Calculated properties

Calculations on the [NiCl(H2O)5]²⁺ + e⁻ ⇌ [NiCl(H2O)5]⁺ couple (aq) with PBE0-D3(BJ)/SMD//B3LYP-D4 with 12 explicit outer waters (remark: the method's mean absolute error on like measurements is 0.19 V) yield a standard-state reduction potential referenced to SHE of 2.59 V. With PBE0-D3(BJ)/SMD//B3LYP-D4 with no outer waters and a literature proton hydration energy, we obtain for the reduction [Cu(C9H6NO)(H2O)4]⁺ + e⁻ = [Cu(C9H6NO)(H2O)] + 3 H2O in aqueous solution (ligand, in any protonation state: 8-hydroxyquinolinate) (remark: the same calculation in ωB97M-V/SMD missed its lab check; the method's mean absolute error on like measurements is 0.38 V) a standard-state reduction potential referenced to SHE of 0.07 V. With ωB97M-V/SMD//B3LYP-D4 with no outer waters and a literature proton hydration energy, we obtain for the aqueous half-reaction [Ni(NH3)2(H2O)4]³⁺ + e⁻ ⇌ [Ni(NH3)2(H2O)4]²⁺ (remark: this method missed its lab check; the method's mean absolute error on like measurements is 0.49 V) a standard-state reduction potential referenced to SHE of 2.97 V. Calculations on the redox couple [GeF(OH)3(H2O)] + 2 e⁻ ⇌ [GeOF(OH)]²⁻ + 2 H2O (aq) with PBE0-D3(BJ)/SMD//B3LYP-D4 with no outer waters and a literature proton hydration energy (remark: the same calculation in ωB97M-V/SMD missed its lab check; the method's mean absolute error on like measurements is 0.38 V) yield a standard-state reduction potential referenced to SHE of -1.16 V. With r²SCAN-D4/SMD//B3LYP-D4 with 12 explicit outer waters, we obtain for the electrode reaction [MoOCl2(OH)3]²⁻ + H⁺ + e⁻ = [MoCl2(OH)4]²⁻ (aq) (remark: the method's mean absolute error on like measurements is 0.30 V) a standard-state reduction potential referenced to SHE of -0.35 V. Calculations on the aqueous half-reaction [WOF5(OH)]²⁻ + H⁺ + e⁻ ⇌ [WOF5]²⁻ + H2O with r²SCAN-D4/SMD//B3LYP-D4 with no outer waters (remark: the same calculation in ωB97M-V/SMD missed its lab check; the method's mean absolute error on like measurements is 0.26 V) yield a standard-state reduction potential referenced to SHE of -0.08 V. Calculations on the aqueous half-reaction [VO2F(OH)]⁻ + H2O + e⁻ ⇌ [VOF(OH)3]²⁻ with ωB97M-V/SMD//B3LYP-D4 with 12 explicit outer waters (remark: the method's mean absolute error on like measurements is 0.19 V) yield a standard-state reduction potential referenced to SHE of 0.26 V. Calculations on the cathodic half-reaction [VOF4(H2O)]⁻ + H⁺ + e⁻ → [VF4(OH)(H2O)]⁻ in aqueous medium with PBE0-D3(BJ)/SMD//B3LYP-D4 with 12 explicit outer waters (remark: the method's mean absolute error on like measurements is 0.19 V) yield a standard-state reduction potential referenced to SHE of 0.80 V. With PBE0-D3(BJ)/SMD//B3LYP-D4 with no outer waters and a literature proton hydration energy, we obtain for the aqueous [Fe(CN)2(H2O)4]⁺/[Fe(CN)2(H2O)4] redox couple (ligand, in any protonation state: cyanide) (remark: the same calculation in ωB97M-V/SMD missed its lab check; the method's mean absolute error on like measurements is 0.38 V) a standard-state reduction potential referenced to SHE of 1.50 V. Calculations on the electrode reaction [MoO3Cl2(H2O)]²⁻ + H⁺ + e⁻ = [MoOCl2(OH)3]²⁻ (aq) with ωB97M-V/C-PCM//B3LYP-D4 with no outer waters (remark: the same calculation in ωB97M-V/SMD missed its lab check) yield a standard-state reduction potential referenced to SHE of 0.20 V. With PBE0-D3(BJ)/SMD//B3LYP-D4 with no outer waters and a literature proton hydration energy, we obtain for the aqueous [Ru(HO2)3(H2O)3]⁺/[Ru(HO2)3(H2O)3] redox couple (ligand, in any protonation state: peroxide) (remark: the same calculation in ωB97M-V/SMD missed its lab check; the method's mean absolute error on like measurements is 0.38 V; a structure keeps a stray imaginary mode) a standard-state reduction potential referenced to SHE of 0.43 V. Calculations on the half-cell reaction [TeO2F(OH)3]²⁻(aq) + 2 H⁺(aq) + 2 e⁻ ⇌ [TeO2F(OH)]²⁻(aq) + 2 H2O in water with ωB97M-V/SMD//B3LYP-D4 with 12 explicit outer waters plus a DLPNO-CCSD(T) correction found without them (remark: the method's mean absolute error on like measurements is 0.08 V) yield a standard-state reduction potential referenced to SHE of 1.03 V. Calculations on the aqueous reduction half-cell reaction [WO2Cl(OH)(H2O)2] + H⁺ + e⁻ ⇌ [WOCl(OH)2(H2O)2] with r²SCAN-D4/SMD//B3LYP-D4 with no outer waters (remark: the same calculation in ωB97M-V/SMD missed its lab check; the method's mean absolute error on like measurements is 0.26 V) yield a standard-state reduction potential referenced to SHE of -0.57 V. With PBE0-D3(BJ)/SMD//B3LYP-D4 with 12 explicit outer waters, we obtain for the [WOF5]¹⁻/²⁻ couple in aqueous solution (remark: the method's mean absolute error on like measurements is 0.19 V) a standard-state reduction potential referenced to SHE of -0.15 V. With LC-ωPBE-D3(BJ)/SMD//B3LYP-D4 with no outer waters, we obtain for the aqueous half-reaction [PtCl2(OH)4]²⁻ + 2 H⁺ + 2 e⁻ ⇌ [PtCl2(OH)2]²⁻ + 2 H2O (remark: the same calculation in ωB97M-V/SMD missed its lab check; the method's mean absolute error on like measurements is 0.44 V) a standard-state reduction potential referenced to SHE of 1.06 V. Calculations on the aqueous half-reaction [GeF(OH)3(H2O)] + 2 H⁺ + 2 e⁻ ⇌ [GeF(OH)(H2O)2] + H2O with PBE0-D3(BJ)/SMD//B3LYP-D4 with no outer waters (remark: the same calculation in ωB97M-V/SMD missed its lab check; the method's mean absolute error on like measurements is 0.38 V) yield a standard-state reduction potential referenced to SHE of -0.22 V. Calculations on the [NiCl4(H2O)2]¹⁻/²⁻ couple in aqueous solution with ωB97M-V/SMD//B3LYP-D4 with 12 explicit outer waters (remark: the method's mean absolute error on like measurements is 0.19 V; a species may have a lower form) yield a standard-state reduction potential referenced to SHE of 2.40 V. With ωB97M-V/SMD//B3LYP-D4 with 12 explicit outer waters, we obtain for aqueous [TiOCl3(H2O)2]⁻ + e⁻ = [TiCl3(OH)2(H2O)]²⁻ (remark: the method's mean absolute error on like measurements is 0.19 V) a standard-state reduction potential referenced to SHE of -0.13 V. With PBE0-D3(BJ)/SMD//B3LYP-D4 with 12 explicit outer waters, we obtain for the aqueous reduction half-cell reaction [TiF2(OH)2(H2O)2] + H⁺ + e⁻ ⇌ [TiF2(OH)(H2O)3] (remark: the method's mean absolute error on like measurements is 0.19 V) a standard-state reduction potential referenced to SHE of -0.10 V.